[HSE06+BSE] Mg3ZnO4 in Pmmm, +2.4% biaxial strain in the (001) plane: refractive index at 589 nm with excitons = 1.945
[HSE06+BSE] beta-carborundum: refractive index at 589 nm with excitons = 2.741; vs experimental value: refractive index = 2.65 (cubic, at 589 nm)
[HSE06+BSE] Ga3 O7 P1 in R3m, No. 160: refractive index at 589 nm with excitons = 1.812
[G0W0+BSE] Al1 As1 H1 Na1 in P63mc, No. 186, +2% uniaxial strain along [11-20]: refractive index at 589 nm with excitons = 2.820
[HSE06+BSE] Ca1 I4 Sn1 in C2/m, No. 12: refractive index at 589 nm with excitons = 2.728
[HSE06+BSE] diamond (carbon), -2.4% uniaxial strain along [111]: refractive index at 589 nm with excitons = 2.504; vs experimental value: unstrained C (diamond, Fd-3m): refractive index = 2.42 (at 514.5 nm)
[G0W0+BSE] beta-trilithium antimonide: refractive index at 589 nm with excitons = 3.707
[G0W0+BSE] PbSbO2I in Cmcm: refractive index at 589 nm with excitons = 2.723
[HSE06+BSE] Al2 Mg1 S2 Se2 in P2, No. 3: refractive index at 589 nm with excitons = 2.379
[HSE06+BSE] Al1 Lu1 O6 Y2 in P3m1, No. 156: refractive index at 589 nm with excitons = 2.169
[HSE06+BSE] lithium aluminum disulfide (LiAlS2) in P-4m2, No. 115: refractive index at 589 nm with excitons = 2.256
[HSE06+BSE] cadmium hafnate (CdHfO3) in R-3, No. 148: refractive index at 589 nm with excitons = 2.192
[G0W0+BSE] SnSi3O8 in Cmmm, on the lattice of GeSi3O8: refractive index at 589 nm with excitons = 1.762
[HSE06+BSE] 2H-aluminium nitride: refractive index at 589 nm with excitons = 2.208; vs experimental value: refractive index = 2.15 (wurtzite, 300 K, infrared)
[HSE06+BSE] Mg2CdZnO4 in R-3m: refractive index at 589 nm with excitons = 2.041
[HSE06+BSE] Ca3 S1 Te2 in P-3m1, No. 164: refractive index at 589 nm with excitons = 2.756